| compound | system | theory | rise of the Br (at 17.17 fs) [Å] | rise of the Br (at 37.62 fs) [Å] | rise of the Br (at 62.57 fs) [Å] | rise of the Br (at 88.28 fs) [Å] | rise of the Br (at 124.07 fs) [Å] |
|---|---|---|---|---|---|---|---|
| (0001) surface of ruthenium, initially bare, with 1.3 bromine atoms added per square nanometer | recoil ejection of Br from the surface, outermost Br atom with 3 Br-Ru bonds to the surface, 3.94 eV recoil along the outward surface normal, 0.76 nm² cell, 0 K, single trajectory | r2SCAN molecular dynamics | 0.51 | 1.05 | 1.58 | 2.02 | 2.52 |